Simulation summary

We ran HSE06 on C2H6N4O (P21/c) and found that its calculated E_gap is 6.05 eV.